perovskite-phase BaTiO3 with 2 gadolinium substituted for barium and 1 barium vacancy for every 8 formula units, lowest-energy configuration found, zero stress, SG P4mm, pseudocubic a ≤ b ≤ c, single-domain, 0 K, strain held fixed / DFT (LDA) (remark: the same calculation in r2SCAN+rVV10 missed its lab check; functionals give different forms of the perovskite cell; the cell is polar, so this may be a frozen ferroelectric's response) / permittivity between fields of ±1 MV/cm (along b): 62.9 / polarization induced by 1 MV/cm (along b): 5.48 μC/cm² / energy density stored at 1 MV/cm (along b): 2.72 J/cm³